First-principles data

Within HSE, a Bi-on-P substitution (Bi_{P}) in AlInP2 (P-4m2) is found to have a distance from the Bi atom to its nearest neighbour, Al (charge +1) of 2.67 Å, a displacement of the Bi atom from the lattice site (charge +1) of 0.08 Å, a distance from the Bi atom to its nearest neighbour, Al (charge 0) of 2.64 Å and a displacement of the Bi atom from the lattice site (charge 0) of 0.01 Å.